Calculated properties

Within LDA, orthorhombic ZrHfBa2SO5 (Imma) (remark: doubtful: it includes the strain energy of another functional's geometry) is found to have an energy of mixing from Ba2HfZrO6 and Ba2HfZrS6 in the P4/mmm structure of 63.70 meV/atom. Within PW91, tetragonal PbCaBa2O (P4/mmm) (remark: doubtful: it includes the strain energy of another functional's geometry) is found to have an energy of mixing from Ba3PbO and Ca3PbO in the Pm-3m structure of 62.55 meV/atom. Within LDA, a neutral vacancy on the Rh sublattice (next to 10 Pt and 2 Rh) in tetragonal Rh3Pt5 (I4/mmm) (under -0.5% of biaxial strain in the (001) plane, 32-atom cell, Rh-rich) (remark: doubtful: it includes the strain energy of another functional's geometry) is found to have a defect formation energy of 1.2 eV. monoclinic Sb4Se3Te3 (C2/m) was studied in PBEsol, where its lattice constant a equals 19.50 Å, its lattice constant b equals 4.147 Å, its lattice constant c equals 7.186 Å, its density equals 6.370 g/cm³, its mean distance to the nearest neighbour equals 2.886 Å and its β of the conventional cell equals 96.61 °. Within RPBE, the (100) surface of monoclinic NiCoRu (P2_1/m) (8.7 Å film) is found to have a density of states within about 0.2 eV of the Fermi level of 1.544 states/eV per atom, a spin polarisation near the Fermi level of -18.96 % and a largest spin moment on one atom of 1.540 μB. B3PN2 (Cmc21) was studied in PBE, where its mean electronic relative permittivity equals 6.696 and its long-wavelength refractive index (mean over directions) equals 2.588. Within rev-vdW-DF2, a free-standing 2D crystal of tetragonal Fe2AsCl (P4mm) (2 layers) is found to have a calculated band gap of 0.0 eV. breithauptite (NiSb) was studied in r2SCAN, where its lattice constant a equals 3.933 Å and its lattice constant c equals 5.113 Å. In the lab, it shows a = 3.94, c = 5.14 Å (NiAs type). Within revTPSS, a neutral vacancy on the Ir sublattice in A15 IrTi3 (Pm-3n) (32-atom cell) is found to have a density of states within about 0.4 eV of the Fermi level of 1.331 states/eV per atom. A neutral vacancy on the Ta sublattice (site 2 of 2) in monoclinic Ta2YLaO8 (C2) (24-atom cell) was studied in AM05, where its net spin moment of the cell equals 1 μB and its largest spin moment on one atom equals 0.383 μB. The (100) surface of orthorhombic WHf (Cmmm) (8.3 Å film) was studied in PBE, where its surface energy equals 2.2 J/m². Within PBEsol, the (11-20) surface of rhombohedral GeTe (10.4 Å film) is found to have a mean distance to the nearest neighbour of 2.720 Å, a distance between the film's outermost nuclei of 8.232 Å and a shortest distance between two atoms of 2.632 Å. Within PBE, Pb at the In position (site 3 of 3) in hexagonal BiIn7 (P-6m2) (14.3% Pb) (remark: doubtful: the k-mesh, or the interpolation on it, may be too coarse) is found to have a density of states within about 0.4 eV of the Fermi level of 0.500 states/eV per atom. Within LDA, Au at the Ni position in cubic Laves phase Ni2Hf (1 in 16) (remark: doubtful: it includes the strain energy of another functional's geometry) is found to have a substitution energy of 0.5 eV. The (11-20) surface of O3-NaCoO2 (R-3m) (5.8 Å film) was studied in PBEsol, where its work function equals 3.4 eV. P at the N position (site 2 of 2) in monoclinic Al5ScN6 (C2/m) (1 in 18) was studied in r2SCAN, where its lattice constant a equals 5.171 Å, its lattice constant b equals 8.889 Å, its lattice constant c equals 5.157 Å, its mean distance from the doped site to its 6 nearest neighbours equals 2.269 Å and its change in volume per atom equals 5.300 %.